r2SCAN meta-GGA run on silicon-doped wurtzite Al0.75Sc0.25N (6.25% of the cation sites) with 2.08% compensating cation vacancies, 0 GPa, Al32Sc12Si3N48 quasirandom supercell, single configuration, one polar domain (remark: not checked against measurements) finished: 33 component of the piezoelectric stress tensor e = 2.14 C/m², 31 component of the piezoelectric stress tensor e = -0.56 C/m², 15 component of the piezoelectric stress tensor e = -0.26 C/m², piezoelectric stress constant e31,f of a clamped thin film = -1.58 C/m²
DFT-LDA run on polar orthorhombic (Pca21) ZrO2 with Ga on 3.12% of the cation sites and F on 1.56% of the anion sites, stress-free, one quasi-random Zr31GaO63F cell, single domain, axis 1 the long one and 3 along the polarization as counted from fluorite (remark: not checked against measurements) finished: 33 component of the piezoelectric stress tensor e = -1.82 C/m², 31 component of the piezoelectric stress tensor e = -1.43 C/m², 32 component of the piezoelectric stress tensor e = -1.76 C/m², 15 component of the piezoelectric stress tensor e = -0.28 C/m², 24 component of the piezoelectric stress tensor e = 0.77 C/m²
DFT-LDA run on wz-Ga0.75Sc0.25N with a cation-site Lu concentration of 8.33%, 0 GPa, Ga32Sc12Lu4N48 quasirandom supercell, single configuration, one polar domain (remark: not checked against measurements) finished: 33 component of the piezoelectric stress tensor e = 2.00 C/m², 31 component of the piezoelectric stress tensor e = -0.59 C/m², 15 component of the piezoelectric stress tensor e = -0.28 C/m², piezoelectric stress constant e31,f of a clamped thin film = -1.72 C/m²
r2SCAN meta-GGA run on titanium-doped wurtzite ZnO (2.08% of the cation sites) with 2.08% compensating cation vacancies, 0 GPa, Zn46TiO48 quasirandom supercell, single configuration, one polar domain (remark: not checked against measurements) finished: 33 component of the piezoelectric stress tensor e = 1.23 C/m², 31 component of the piezoelectric stress tensor e = -0.64 C/m², 15 component of the piezoelectric stress tensor e = -0.48 C/m², piezoelectric stress constant e31,f of a clamped thin film = -1.26 C/m²
GGA-PBEsol run on wurtzite AlN with La on 4.17% of the cation sites, stress-free, one quasi-random Al46La2N48 cell, single domain (remark: not checked against measurements) finished: 33 component of the piezoelectric stress tensor e = 1.64 C/m², 31 component of the piezoelectric stress tensor e = -0.62 C/m², 15 component of the piezoelectric stress tensor e = -0.45 C/m², piezoelectric stress constant e31,f of a clamped thin film = -1.15 C/m²
DFT-LDA run on polar orthorhombic (Pca21) Hf0.5Zr0.5O2 with La on 6.25% of the cation sites, Ti on 3.12% of the cation sites and compensating vacancies on 1.56% of the O sites, stress-free, one quasi-random Zr15Hf14La2TiO63 cell, single domain, axis 1 the long one and 3 along the polarization as counted from fluorite (remark: not checked against measurements) finished: 33 component of the piezoelectric stress tensor e = -1.66 C/m², 31 component of the piezoelectric stress tensor e = -1.09 C/m², 32 component of the piezoelectric stress tensor e = -1.55 C/m², 15 component of the piezoelectric stress tensor e = -0.17 C/m², 24 component of the piezoelectric stress tensor e = 0.78 C/m²
r2SCAN+rVV10 run on wz-GaN with a cation-site In concentration of 8.33%, (0001) layer biaxially strained by +1%, one quasi-random Ga44In4N48 structure, one polar domain (remark: not checked against measurements) finished: 33 component of the piezoelectric stress tensor e = 0.96 C/m², 31 component of the piezoelectric stress tensor e = -0.37 C/m², 15 component of the piezoelectric stress tensor e = -0.27 C/m², piezoelectric stress constant e31,f of a clamped thin film = -0.62 C/m²
DFT-LDA run on polar orthorhombic (Pca21) HfO2 with La on 6.25% of the cation sites and compensating vacancies on 1.56% of the O sites, Hf30La2O63 SQS (one configuration), (111) film, in-plane strain +1% biaxial, single domain, long axis labelled 1, polarization axis labelled 3 with its sense taken from the fluorite parent (remark: not checked against measurements) finished: 33 component of the piezoelectric stress tensor e = -1.40 C/m², 31 component of the piezoelectric stress tensor e = -1.53 C/m², 32 component of the piezoelectric stress tensor e = -1.46 C/m², 15 component of the piezoelectric stress tensor e = -0.22 C/m², 24 component of the piezoelectric stress tensor e = 0.67 C/m²
DFT-LDA run on Be-Ge co-doped wurtzite GaN with 8.33% Be and 8.33% Ge on the cation sites, 0 GPa, Ga40Be4Ge4N48 quasirandom supercell, single configuration, one polar domain (remark: not checked against measurements) finished: 33 component of the piezoelectric stress tensor e = 0.72 C/m², 31 component of the piezoelectric stress tensor e = -0.44 C/m², 15 component of the piezoelectric stress tensor e = -0.29 C/m², piezoelectric stress constant e31,f of a clamped thin film = -0.61 C/m²
r2SCAN+rVV10 run on B4 ZnO with 4.17% S occupancy of the anion site, no applied stress or strain, Zn48O46S2 cell, mono-domain (remark: not checked against measurements) finished: 33 component of the piezoelectric stress tensor e = 1.30 C/m², 31 component of the piezoelectric stress tensor e = -0.64 C/m², 15 component of the piezoelectric stress tensor e = -0.51 C/m², piezoelectric stress constant e31,f of a clamped thin film = -1.31 C/m²
DFT-LDA run on Ca-V co-doped wurtzite AlN with 16.7% Ca and 8.33% V on the cation sites, 0 GPa, Al36Ca8V4N48 quasirandom supercell, single configuration, one polar domain (remark: not checked against measurements) finished: 33 component of the piezoelectric stress tensor e = 1.72 C/m², 31 component of the piezoelectric stress tensor e = -0.49 C/m², 15 component of the piezoelectric stress tensor e = -0.42 C/m², piezoelectric stress constant e31,f of a clamped thin film = -1.29 C/m²
GGA-PBEsol run on Be-Sn co-doped wurtzite AlN with 12.5% Be and 12.5% Sn on the cation sites, 0 GPa, Al36Be6Sn6N48 quasirandom supercell, single configuration, one polar domain (remark: not checked against measurements) finished: 33 component of the piezoelectric stress tensor e = 1.61 C/m², 31 component of the piezoelectric stress tensor e = -0.64 C/m², 15 component of the piezoelectric stress tensor e = -0.34 C/m², piezoelectric stress constant e31,f of a clamped thin film = -1.16 C/m²
GGA-PBEsol run on wz-GaN with a cation-site Sc concentration of 50%, (0001) layer biaxially strained by -3%, one quasi-random Ga24Sc24N48 structure, one polar domain (remark: not checked against measurements) finished: 33 component of the piezoelectric stress tensor e = 1.33 C/m², 31 component of the piezoelectric stress tensor e = -0.65 C/m², 15 component of the piezoelectric stress tensor e = -0.37 C/m², piezoelectric stress constant e31,f of a clamped thin film = -1.44 C/m²
GGA-PBEsol run on Zn-Zr co-doped wurtzite AlN with 8.33% Zn and 8.33% Zr on the cation sites, 0 GPa, Al40Zn4Zr4N48 quasirandom supercell, single configuration, one polar domain (remark: not checked against measurements) finished: 33 component of the piezoelectric stress tensor e = 1.86 C/m², 31 component of the piezoelectric stress tensor e = -0.70 C/m², 15 component of the piezoelectric stress tensor e = -0.35 C/m², piezoelectric stress constant e31,f of a clamped thin film = -1.42 C/m²
r2SCAN+rVV10 run on wurtzite AlN with Be on 8.33% of the cation sites and Zr on 8.33% of the cation sites, stress-free, one quasi-random Al40Be4Zr4N48 cell, single domain (remark: not checked against measurements) finished: 33 component of the piezoelectric stress tensor e = 1.89 C/m², 31 component of the piezoelectric stress tensor e = -0.66 C/m², 15 component of the piezoelectric stress tensor e = -0.29 C/m², piezoelectric stress constant e31,f of a clamped thin film = -1.39 C/m²
HSE06 hybrid DFT run on polar orthorhombic (Pca21) ZrO2 with La on 3.12% of the cation sites, Y on 3.12% of the cation sites and compensating vacancies on 1.56% of the O sites, stress-free, one quasi-random Zr30LaYO63 cell, single domain, axis 1 the long one and 3 along the polarization as counted from fluorite (remark: not checked against measurements) finished: 33 component of the piezoelectric stress tensor e = -1.42 C/m², 31 component of the piezoelectric stress tensor e = -1.79 C/m², 32 component of the piezoelectric stress tensor e = -1.87 C/m², 15 component of the piezoelectric stress tensor e = -0.30 C/m², 24 component of the piezoelectric stress tensor e = 0.59 C/m²
DFT-LDA run on wurtzite AlN with In on 16.7% of the cation sites, (0001) film at -2% biaxial strain, one quasi-random Al40In8N48 cell, single domain (remark: not checked against measurements) finished: 33 component of the piezoelectric stress tensor e = 1.13 C/m², 31 component of the piezoelectric stress tensor e = -0.76 C/m², 15 component of the piezoelectric stress tensor e = -0.53 C/m², piezoelectric stress constant e31,f of a clamped thin film = -1.08 C/m²
DFT-LDA run on Ga-Lu co-doped wurtzite AlN with 12.5% Ga and 12.5% Lu on the cation sites, 0 GPa, Al36Ga6Lu6N48 quasirandom supercell, single configuration, one polar domain (remark: not checked against measurements) finished: 33 component of the piezoelectric stress tensor e = 1.71 C/m², 31 component of the piezoelectric stress tensor e = -0.66 C/m², 15 component of the piezoelectric stress tensor e = -0.36 C/m², piezoelectric stress constant e31,f of a clamped thin film = -1.36 C/m²
DFT-LDA run on In-Gd co-doped wurtzite AlN with 4.17% In and 4.17% Gd on the cation sites, 0 GPa, Al44In2Gd2N48 quasirandom supercell, single configuration, one polar domain (remark: not checked against measurements) finished: 33 component of the piezoelectric stress tensor e = 1.65 C/m², 31 component of the piezoelectric stress tensor e = -0.67 C/m², 15 component of the piezoelectric stress tensor e = -0.39 C/m², piezoelectric stress constant e31,f of a clamped thin film = -1.23 C/m²
r2SCAN+rVV10 run on w-AlN with 12.5% of the cation sites occupied by Mg and 12.5% by Zr (dopants filling adjacent c-planes in sequence), no applied stress or strain, Al36Mg6Zr6N48 cell, mono-domain (remark: not checked against measurements) finished: 33 component of the piezoelectric stress tensor e = 1.32 C/m², 31 component of the piezoelectric stress tensor e = -0.48 C/m², 15 component of the piezoelectric stress tensor e = -0.48 C/m², piezoelectric stress constant e31,f of a clamped thin film = -0.95 C/m²
r2SCAN meta-GGA run on Zn-Hf co-doped wurtzite GaN with 4.17% Zn and 4.17% Hf on the cation sites, 0 GPa, Ga44Zn2Hf2N48 quasirandom supercell, single configuration, one polar domain (remark: not checked against measurements) finished: 33 component of the piezoelectric stress tensor e = 0.82 C/m², 31 component of the piezoelectric stress tensor e = -0.41 C/m², 15 component of the piezoelectric stress tensor e = -0.27 C/m², piezoelectric stress constant e31,f of a clamped thin film = -0.64 C/m²
GGA-PBEsol run on polar orthorhombic (Pca21) ZrO2 with Be on 3.12% of the cation sites and compensating vacancies on 1.56% of the O sites, Zr31BeO63 SQS (one configuration), (001) film, in-plane strain 0% biaxial, single domain, long axis labelled 1, polarization axis labelled 3 with its sense taken from the fluorite parent (remark: not checked against measurements) finished: 33 component of the piezoelectric stress tensor e = -1.95 C/m², 31 component of the piezoelectric stress tensor e = -1.39 C/m², 32 component of the piezoelectric stress tensor e = -1.90 C/m², 15 component of the piezoelectric stress tensor e = 0.01 C/m², 24 component of the piezoelectric stress tensor e = 0.76 C/m²
DFT-LDA run on Ca-Ti co-doped wurtzite Al0.67Sc0.33N with 4.17% Ca and 4.17% Ti on the cation sites, 0 GPa, Al28Sc16Ti2Ca2N48 quasirandom supercell, single configuration, one polar domain (remark: not checked against measurements) finished: 33 component of the piezoelectric stress tensor e = 2.98 C/m², 31 component of the piezoelectric stress tensor e = -0.77 C/m², 15 component of the piezoelectric stress tensor e = -0.26 C/m², piezoelectric stress constant e31,f of a clamped thin film = -3.28 C/m²
r2SCAN meta-GGA run on polar orthorhombic HfO2 (space group Pca2_1) with 12.5% of the cations replaced by Sc and 12.5% by Nb, zero stress, single Hf24Sc4Nb4O64 SQS, single domain, axis 1 ∥ long axis, axis 3 ∥ P (fluorite reference) (remark: not checked against measurements) finished: 33 component of the piezoelectric stress tensor e = -1.36 C/m², 31 component of the piezoelectric stress tensor e = -2.45 C/m², 32 component of the piezoelectric stress tensor e = -1.75 C/m², 15 component of the piezoelectric stress tensor e = -0.43 C/m², 24 component of the piezoelectric stress tensor e = 0.68 C/m²
r2SCAN+rVV10 run on wurtzite Al0.67Sc0.33N with Y on 16.7% of the cation sites, (0001) film at +1% biaxial strain, one quasi-random Al24Sc16Y8N48 cell, single domain (remark: not checked against measurements) finished: 33 component of the piezoelectric stress tensor e = 3.24 C/m², 31 component of the piezoelectric stress tensor e = -0.81 C/m², 15 component of the piezoelectric stress tensor e = -0.17 C/m², piezoelectric stress constant e31,f of a clamped thin film = -3.44 C/m²
r2SCAN meta-GGA run on wz-Al0.67Sc0.33N with a cation-site B concentration of 8.33%, (0001) layer biaxially strained by 0%, one quasi-random Al28Sc16B4N48 structure, one polar domain (remark: not checked against measurements) finished: 33 component of the piezoelectric stress tensor e = 2.04 C/m², 31 component of the piezoelectric stress tensor e = -0.75 C/m², 15 component of the piezoelectric stress tensor e = -0.24 C/m², piezoelectric stress constant e31,f of a clamped thin film = -2.02 C/m²
DFT-LDA run on polar orthorhombic Hf0.5Zr0.5O2 whose cation sites are 3.12% Al and 3.12% Y, with 1.56% of the O sites vacant to compensate, zero stress, single Hf15Zr15AlYO63 SQS, single domain, axis 1 ∥ long axis, axis 3 ∥ P (fluorite reference) (remark: not checked against measurements) finished: 33 component of the piezoelectric stress tensor e = -1.59 C/m², 31 component of the piezoelectric stress tensor e = -1.20 C/m², 32 component of the piezoelectric stress tensor e = -1.48 C/m², 15 component of the piezoelectric stress tensor e = -0.10 C/m², 24 component of the piezoelectric stress tensor e = 0.83 C/m²
r2SCAN meta-GGA run on wz-Al0.67Sc0.33N with a cation-site La concentration of 8.33%, (0001) layer biaxially strained by -3%, one quasi-random Al28Sc16La4N48 structure, one polar domain (remark: not checked against measurements) finished: 33 component of the piezoelectric stress tensor e = 1.63 C/m², 31 component of the piezoelectric stress tensor e = -0.68 C/m², 15 component of the piezoelectric stress tensor e = -0.68 C/m², piezoelectric stress constant e31,f of a clamped thin film = -1.43 C/m²
r2SCAN+rVV10 run on wurtzite AlN with Ca on 16.7% of the cation sites and Sn on 16.7% of the cation sites, stress-free, one quasi-random Al32Ca8Sn8N48 cell, single domain (remark: not checked against measurements) finished: 33 component of the piezoelectric stress tensor e = 1.39 C/m², 31 component of the piezoelectric stress tensor e = -0.65 C/m², 15 component of the piezoelectric stress tensor e = -0.38 C/m², piezoelectric stress constant e31,f of a clamped thin film = -1.19 C/m²
HSE06 hybrid DFT run on Pca2₁ HfO2 with 6.25% Gd on cation sites and 3.12% F on anion sites, zero stress, single Hf30Gd2O62F2 SQS, single domain, axis 1 ∥ long axis, axis 3 ∥ P (fluorite reference) (remark: not checked against measurements) finished: 33 component of the piezoelectric stress tensor e = -1.25 C/m², 31 component of the piezoelectric stress tensor e = -1.84 C/m², 32 component of the piezoelectric stress tensor e = -1.33 C/m², 15 component of the piezoelectric stress tensor e = -0.31 C/m², 24 component of the piezoelectric stress tensor e = 0.55 C/m²
r2SCAN meta-GGA run on wurtzite Al0.67Sc0.33N in which Ti replaces 2.08% of the cations and C replaces 2.08% of the anions, 0 GPa, Al31Sc16TiCN47 quasirandom supercell, single configuration, one polar domain (remark: not checked against measurements) finished: 33 component of the piezoelectric stress tensor e = 2.51 C/m², 31 component of the piezoelectric stress tensor e = -0.72 C/m², 15 component of the piezoelectric stress tensor e = -0.21 C/m², piezoelectric stress constant e31,f of a clamped thin film = -2.33 C/m²
HSE06 hybrid DFT run on Na-Y co-doped wurtzite ZnO with 8.33% Na and 8.33% Y on the cation sites, 0 GPa, Zn40Na4Y4O48 quasirandom supercell, single configuration, one polar domain (remark: not checked against measurements) finished: 33 component of the piezoelectric stress tensor e = 1.44 C/m², 31 component of the piezoelectric stress tensor e = -0.67 C/m², 15 component of the piezoelectric stress tensor e = -0.42 C/m², piezoelectric stress constant e31,f of a clamped thin film = -1.52 C/m²